We ran HSE06 + spin-orbit coupling on holes in wurtzite BeO in P63mc and found that its thermoelectric power (TEP) at 900 K with doping of 1e+18 per cubic centimetre is 811 μV K⁻¹, its thermoelectric power (TEP) at 900 K with doping of 1e+19 per cubic centimetre is 613 μV K⁻¹, its thermoelectric power (TEP) at 900 K with doping of 1e+20 per cubic centimetre is 416 μV K⁻¹ and its thermoelectric power (TEP) at 900 K with doping of 1e+21 per cubic centimetre is 227 μV K⁻¹.
When conduction electrons in AlSiP in R3m is calculated with r²SCAN + spin-orbit coupling, the thermoelectric power (TEP) at 900 K with doping of 1e+18 per cubic centimetre is -695 μV K⁻¹, the thermoelectric power (TEP) at 900 K with doping of 1e+19 per cubic centimetre is -498 μV K⁻¹, the thermoelectric power (TEP) at 900 K with doping of 1e+20 per cubic centimetre is -302 μV K⁻¹ and the thermoelectric power (TEP) at 900 K with doping of 1e+21 per cubic centimetre is -116 μV K⁻¹.
We ran r²SCAN + spin-orbit coupling on conduction electrons in NbAs in I4_1md (remark: The undoped crystal's own electrons and holes change the coefficient by 10 μV/K or more up to 10²⁰ per cm³ at 300 K, up to 10²¹ at 600 K and up to 10²¹ at 900 K, and the second set's often at heavier doping and lower temperature too. Those values hang on the overlap, and on giving electrons and holes the same relaxation time. r2SCAN can close a real gap. HSE06 gives these bands no gap) and found that its thermoelectric power (TEP) at 900 K with doping of 1e+18 per cubic centimetre is -10 μV K⁻¹, its thermoelectric power (TEP) at 900 K with doping of 1e+19 per cubic centimetre is -11 μV K⁻¹, its thermoelectric power (TEP) at 900 K with doping of 1e+20 per cubic centimetre is -26 μV K⁻¹ and its thermoelectric power (TEP) at 900 K with doping of 1e+21 per cubic centimetre is -93 μV K⁻¹.
We ran r²SCAN + spin-orbit coupling on conduction electrons in ScCuBi2S5 in Cmc2_1 (remark: The undoped crystal's own electrons and holes change the coefficient by 10 μV/K or more up to 10¹⁹ per cm³ at 900 K, and the second set's often at heavier doping and lower temperature too. Those values hang on the gap, and on giving electrons and holes the same relaxation time. r2SCAN usually makes a gap too narrow. HSE06 gives these bands a gap of 1.32 eV) and found that its thermoelectric power (TEP) at 900 K with doping of 1e+18 per cubic centimetre is -240 μV K⁻¹, its thermoelectric power (TEP) at 900 K with doping of 1e+19 per cubic centimetre is -438 μV K⁻¹, its thermoelectric power (TEP) at 900 K with doping of 1e+20 per cubic centimetre is -283 μV K⁻¹ and its thermoelectric power (TEP) at 900 K with doping of 1e+21 per cubic centimetre is -103 μV K⁻¹.